HISS run on RbAuHgS₂ (P1̄), As_S center, 1 in 12 finished: calculated largest spacing between adjacent energy levels near the Fermi level = 1.766 eV, calculated occupied-unoccupied gap = 0.890 eV, maximum atom-resolved spin moment = 0.254 μB
EV93 run on Al₇PAs₆ (Cm), Sb_P center, 1 in 5 finished: calculated largest spacing between adjacent energy levels near the Fermi level = 1.866 eV, calculated occupied-unoccupied gap = 1.866 eV
LAK run on In₃Ga₂Al₃P₈ (Pm), Tl_In center (site 2 of 3), 16.7% Tl finished: calculated largest spacing between adjacent energy levels near the Fermi level = 1.829 eV, calculated occupied-unoccupied gap = 1.829 eV
HSE06 run on InSiTe3 (P-31m) finished: calculated largest spacing between adjacent energy levels near the Fermi level = 0.969 eV, calculated occupied-unoccupied gap = 0.969 eV
r2SCAN run on Sc₂InGaN₄ (Pmmm), neutral V_In center, 32-atom cell finished: calculated largest spacing between adjacent energy levels near the Fermi level = 0.892 eV, calculated occupied-unoccupied gap = 0.000 eV
HSE06 run on H₄MnPO₅F (P1̄), neutral V_O center (site 2 of 5), 24-atom cell finished: calculated largest spacing between adjacent energy levels near the Fermi level = 4.712 eV, calculated occupied-unoccupied gap = 4.712 eV, total spin moment ms of the cell = 10 μB, maximum atom-resolved spin moment = 4.409 μB
DD-r²SCANH run on Ba₂CaPd₃O₆ (Fmmm) finished: calculated largest spacing between adjacent energy levels near the Fermi level = 3.583 eV, calculated occupied-unoccupied gap = 3.583 eV
HSE06 run on Ca2PtO4 (Cmmm), S substituting for O (4-fold site), 1 in 16 finished: calculated largest spacing between adjacent energy levels near the Fermi level = 2.799 eV, calculated occupied-unoccupied gap = 2.799 eV